[r2SCAN] hydrogen interstitial (H_i) in a-In-Ga-Zn-O with In:Ga:Zn = 2:3:1, 174-atom sample no. 1, Fermi level at the conduction band minimum, against ½H2 (remark: a learned potential made the glass; not checked against measurements): lowest defect formation energy over all sites, charge state +1 = -1.02 eV, formation energy of the charge -1 defect at its most stable site, with only hydrides counted in the -1 state = 0.92 eV
[r2SCAN+rVV10//rev-vdW-DF2] cyclo[CH(SiH2)CHCHCHCH]* → cyclo[CH(SiH)CHCHCHCH]* + H* on the Si-terminated (111) surface of CoSi2 (remark: not checked against measurements): ΔE_rxn (species adsorbed separately) = -0.38 eV
[PBEsol ΔSCF on r2SCAN+rVV10 geometries] distorted form of the adsorbate-free c-TaN(100) surface, O atom (in C3H5O2; bonded to C, and to Ta of the surface; one of 2 alike) of reacted EtCOOH (split into C3H5O2 (on Ta) and H (on Ta)), coverage 0.65 per nm² (remark: its lab check passed, but had no case like this; the thin slab distorts; the surface is metastable, as it has a lower form; the slab is probably too thin, so it may be 0.4 eV off; other products may be lower): O 1s core-level binding energy relative to EF (calibrated against one experimental peak) = 532.49 eV
[PBEsol] cubic Mo (Im-3m), Mo interstitial at the 1/2⟨111⟩ 71° mixed dislocation, Burgers vector 1/2⟨111⟩, line along ⟨111⟩, glide plane (110), one defect per 8.1 Å of line (remark: the same calculation in r2SCAN missed its lab check in other metals; may not be converged with the cell's size): dislocation binding energy Eb (Eb > 0 means attraction) = 6.85 eV
[DD-r2SCAN] monoclinic ZnGaInO4 (P2/m), V_{In}-N_{O} complex, with its cations ordered, in its lowest form at each charge (remark: not checked against measurements): relaxation volume for q = +1, EF at the VBM = 5.6 Å^3, relaxation volume for q = +1, EF at the CBM = 9.3 Å^3
[transition-state theory on r2SCAN+rVV10] OH-terminated amorphous SiO2 (4.1 OH nm⁻²), reaction O-H* + HfCpCl3 → O-Hf(C5H5)Cl2* + HCl (HfCpCl3 = trichloro(cyclopentadienyl)hafnium) at a full inhibitor layer of bis(dimethylamino)dimethylsilane (bound by SiMe2(NMe2)2 + H* → SiC4H12N* + C2H7N; 2.1 per nm²), 1.45 nm² cell, gas at 10 Pa (remark: not checked against measurements; one patch of a glass that a learned potential made; the slab has a lower form; with estimated vibrations): Arrhenius activation energy Ea with the adsorbed state as initial state, T = 250 °C = 0.94 eV, log10(A / s⁻¹) for the reaction from the adsorbed state at 250 °C = 11.2, log10 of the rate constant from the adsorbed state in s⁻¹ at 250 °C = 2.2, log10(k_rev/s⁻¹) at 250 °C = 11.0, log10 of the reaction probability at 250 °C = -9.3
[r2SCAN+rVV10] HfO2:Lu,Nb (12.5 and 12.5 cat%, respectively) in the monoclinic P21/c phase, stress-free, one quasi-random Hf24Lu4Nb4O64 cell (remark: not checked against measurements): orientationally averaged ε∞ = 4.77
[rev-vdW-DF2] AlF(N(CH3)2)3 adsorbed on the mixed Al–Rh termination of RhAl(110): sum of net atomic Bader charges over the adsorbate = -0.82 e, Δφ on adsorption at 1.77 nm² per adsorbate = -0.54 eV, highest adsorbate normal-mode frequency (harmonic approximation) = 3076 cm⁻¹
[PBEsol ΔSCF on r2SCAN geometries] 4H-SiC (P63mc), B_{Si}-B_{Si} complex, 4H polytype, charge 0, on the Si site with 4 C at 1.89 to 1.90 Å, atom: B with 4 C at 1.60 to 1.98 Å, part of the defect (remark: such values missed their lab check, which had only other elements): B 1s core-level shift with respect to B_Si in the -1 charge state = 0.40 eV
[LC-ωPBE-D3(BJ)/SMD//B3LYP-D4] H2SO4-aided aqueous reaction of water with the SiO2 model cluster SiF3-OSi(OH)3 that breaks the Si–O bond, 3 further explicit waters, etchant at 1 mol/L, its parts already together, associative path (remark: this method missed its lab check): free energy of the product complex with respect to the isolated reactants at 25 °C = 37.6 kJ mol⁻¹
[RPBE//rev-vdW-DF2] SiCl2F2* → SiClF2* + Cl* step on the Ni-terminated δ-Ni2Si(100) slab (axes b < a < c) (remark: not checked against measurements): ΔE_rxn (species adsorbed separately) = -1.04 eV
[r2SCAN-D4//PBE0-D3(BJ)] gas-phase reaction CoI3 → CoI2 + I (remark: a ground state's spin is unsure; spin-orbit coupling is treated only roughly; the program warned about an electronic state): DH_298 (bond dissociation enthalpy) = 98.7 kJ mol⁻¹
[r2SCAN] HfO2 (P21/c), baddeleyite structure, axes a < b < c, β = 100°, in uniaxial strain normal to (100), lateral lattice held (remark: past the first instability in r2SCAN): stiffness of the softest long-wavelength acoustic mode at a tensile strain of 12% = -57.9 GPa
[harmonic transition-state theory on rev-vdW-DF2] Ni(CH3NC(CH3)NCH2)(Me-amd)* → Ni(Me-amd)* + CH3NC(CH3)NCH2* on the Ni/Si-terminated NiSi(111) surface, Me-amd: N,N'-dimethylacetamidinate (remark: this method missed its lab check on barriers; the barrier may be far too high, as the path may not begin at the reactant's lowest pose): lg(k_fwd/s⁻¹) at 200 °C = 3.0, lg(k_fwd/s⁻¹) at 300 °C = 4.9, lg(k_fwd/s⁻¹) at 400 °C = 6.3, log10 of the reverse rate constant in s⁻¹ at 300 °C, per site at unit coverages = 2.1
[DD-r2SCAN] wurtzite AlN, point defect Ir_{Al}, in its lowest form at each charge (remark: not checked against measurements): relaxation volume for q = +1, EF at the VBM = 4.2 Å^3, relaxation volume for q = +1, EF at the CBM = 11.2 Å^3, ∂E^f/∂ε_biax, (001) plane, tensile ε > 0, q = +1, EF = VBM = -87 meV/%, dE_f/dε for uniaxial stress ∥ [100] (ε > 0 in tension, q = +1, EF = E_VBM, min. over orientations) = -52 meV/%, max ∂E_form/∂ε for [100] uniaxial stress, tension positive, maximum taken over orientations, charge state q = +1, εF = VBM = 12 meV/%
[r2SCAN+rVV10] H-covered diamond(111), neutral Ge atom on C's site, 0.88 nm² cell (remark: its k-points omit Γ, so the gap may be too wide): highest occupied level of the slab (with Ge in the third atomic layer, relative to vacuum) = -3.61 eV, lowest unoccupied level of the slab (with Ge in the third atomic layer, relative to vacuum) = -0.59 eV, highest occupied level of the slab (with Ge in the fourth atomic layer, relative to vacuum) = -3.65 eV, lowest unoccupied level of the slab (with Ge in the fourth atomic layer, relative to vacuum) = -0.60 eV